Calculated properties

Formula; Symmetry; Functional; Result
MoCoGa; I4mm; DFT-r2SCAN; "electron occupation of the 4p subshell per gallium atom 2.3; mean energy of the filled gallium 4p states measured from the Fermi level -4.16 eV"
triclinic Bi14O24Se; P1, no. 1; DFT-r2SCAN; "electron occupation of the 2p subshell per oxygen atom 5.0; occupied O 2p band center relative to the valence band maximum -2.37 eV"
Sr2PdAgN; P4/mmm; DFT-r2SCAN; "electron occupation of the 4d subshell per palladium atom 9.0; mean energy of the filled palladium 4d states measured from the Fermi level -3.28 eV; electron occupation of the 4d subshell per silver atom 9.9; mean energy of the filled silver 4d states measured from the Fermi level -5.13 eV; electron occupation of the 2p subshell per nitrogen atom 4.5; mean energy of the filled nitrogen 2p states measured from the Fermi level -3.23 eV"
triclinic Cl8CsH2P; P-1, no. 2; r2SCAN+rVV10; "electron occupation of the 5p subshell per cesium atom 6.0; occupied Cs 5p band center relative to the valence band maximum -6.07 eV; electron occupation of the 3p subshell per phosphorus atom 2.6; electron occupation of the 1s subshell per hydrogen atom 0.4; occupied H 1s band center relative to the valence band maximum -5.15 eV; electron occupation of the 3p subshell per chlorine atom 5.3"